Calculated properties

- BN [F-43m], recoiling B atom, bonded to 4 N, 184-atom cell at 0 K, kicked along [-1 1 0.2], 43° from pointing at a bonded neighbour, on a line that passes 0.3 Å from the B atom 2.5 Å ahead, one trajectory after a recoil of 117 eV: r²SCAN (remark: not checked against measurements) excess energy of the relaxed damaged cell over the undamaged cell 30.17 eV
- ordered In$_{0.5}$Ga$_{0.5}$As, As primary knock-on atom (PKA), CuAu-ordered zinc blende structure, bonded to 2 Ga and 2 In, 144-atom cell at 0 K, kicked along [1 -0.15 -0.7], 42° from pointing at a bonded neighbour, on a line that passes 1.1 Å from the As atom 4.2 Å ahead, one trajectory after a recoil of 15.7 eV: RPBE on r2SCAN geometries (remark: not checked against measurements) excess energy of the relaxed damaged cell over the undamaged cell 4.79 eV
- WSe$_2$, Se primary knock-on atom (PKA), 2H polytype (3 W neighbours), 150-atom box at 0 K on the r2SCAN+rVV10 lattice, knock-on velocity parallel to [-1 0.04 0.96 0.42], 4° from head-on at a bonded neighbour, clearing the W atom 2.5 Å ahead by 0.2 Å: r2SCAN molecular dynamics (remark: not checked against measurements) stored defect energy after relaxation (35.7 eV PKA) 9.05 eV
- SiC [P6$_3$mc], Si primary knock-on atom (PKA), 4H phase, one MD run in a 192-atom cell at 0 K, primary knock-on atom at one of the nonequivalent lattice sites with 4 carbon neighbours, launched with 42.8 eV roughly 3° from [000$\bar{1}$] and 68° from head-on with a bonded atom, its line of flight missing the carbon atom 3.1 Å ahead by 0.2 Å: RPBE on r2SCAN geometries (remark: not checked against measurements) excess energy of the relaxed damaged cell over the undamaged cell 6.08 eV